DFT results

* CdNRhSr2 [P4/mmm, tetragonal], +1% uniaxial strain along [001]: LDA electronic density of states near the Fermi level (within about 0.2 eV) 0.389 states/eV per atom, strain-induced change in total energy 1.742 meV atom⁻¹, uniaxial stress σ (positive in tension) 2.545 GPa
* C3Ti2Zr2 [C2/m, monoclinic]: PBEsol electronic density of states near the Fermi level (within about 0.2 eV) 0.430 states/eV per atom
* NbV5C4 [P4/m]: BLYP electronic density of states near the Fermi level (within about 0.2 eV) 0.549 states/eV per atom
* Al4CeGa2Ir [P4/mmm, tetragonal]: HSE12s (remark: doubtful: a missing or small moment may come from starting with too little spin, or none) electronic density of states near the Fermi level (within about 0.2 eV) 0.412 states/eV per atom